{"compound": "zircon-type yttrium arsenate", "method": "G0W0 from r2SCAN", "computed minimum direct gap minus fundamental gap from G0W0, excluding exciton binding [eV]": 0.00}
{"compound": "CaIrO3-type magnesium metagermanate", "method": "G0W0 from r2SCAN", "computed minimum direct gap minus fundamental gap from G0W0, excluding exciton binding [eV]": 0.03}
{"compound": "CsYMo₂O₈", "space_group": "P2/c, monoclinic", "method": "G0W0 from r2SCAN", "computed minimum direct gap minus fundamental gap from G0W0, excluding exciton binding [eV]": 0.02}
{"compound": "AgAlTe2", "space_group": "I-42d", "method": "G0W0 from r2SCAN", "computed minimum direct gap minus fundamental gap from G0W0, excluding exciton binding [eV]": 0.00}
{"compound": "TlBC4N4", "space_group": "I41/a", "method": "G0W0 from r2SCAN", "computed minimum direct gap minus fundamental gap from G0W0, excluding exciton binding [eV]": 0.01}
{"compound": "ZnBeSe₂", "space_group": "I4̄2d, tetragonal", "method": "G0W0 from r2SCAN", "computed minimum direct gap minus fundamental gap from G0W0, excluding exciton binding [eV]": 0.00}
{"compound": "zinc aluminate spinel", "space_group": "Fd3̄m, cubic", "method": "G0W0 from r2SCAN", "computed minimum direct gap minus fundamental gap from G0W0, excluding exciton binding [eV]": 0.02}
{"compound": "Na2Mo3Te3O16", "space_group": "C2", "method": "G0W0 from r2SCAN", "computed minimum direct gap minus fundamental gap from G0W0, excluding exciton binding [eV]": 0.14}
{"compound": "β-tantalum oxynitride", "space_group": "P2₁/c, monoclinic", "method": "G0W0 from r2SCAN", "computed minimum direct gap minus fundamental gap from G0W0, excluding exciton binding [eV]": 0.20}
{"compound": "HfZr3O8", "space_group": "P1", "method": "G0W0 from r2SCAN", "computed minimum direct gap minus fundamental gap from G0W0, excluding exciton binding [eV]": 0.22}
{"compound": "Cd₂BeO₃", "space_group": "Cmc2₁, orthorhombic", "method": "G0W0 from r2SCAN", "computed minimum direct gap minus fundamental gap from G0W0, excluding exciton binding [eV]": 0.29}
{"compound": "post-perovskite CaPtO₃", "method": "G0W0 from r2SCAN", "computed minimum direct gap minus fundamental gap from G0W0, excluding exciton binding [eV]": 0.15}